rhombohedral ordered Zr0.25Ti0.75S2 (space group No. 166), at 3 GPa
functional: PET-OMat-S (machine-learned potential)
wavenumber of the lowest-lying optical phonon at the Brillouin zone centre (negative if imaginary): -62.47 1/cm

orthorhombic ordered Mg0.75Zn0.25O (space group No. 47), -2% uniaxial strain parallel to [010]
functional: TASK
calculated smallest valence-to-conduction band gap at the same k-point: 5.650 eV